Computed values

aqueous [TeO2(C2H4NO2)2(OH)]⁻ ion, distorted octahedral, singlet, ligand bound by 2 amine N and 1 carboxyl O; ligand, in any protonation state: glycinate
functional: B3LYP-D4/C-PCM with no outer waters
distance from the Te center to the coordinated carboxyl oxygen: 2.148 Å
minimum Te–N_amine distance: 2.258 Å
longest Te–N_am bond length: 2.286 Å
Te–O bond length for the oxo ligand: 1.851 Å
Te–O(hydroxo) bond length: 1.994 Å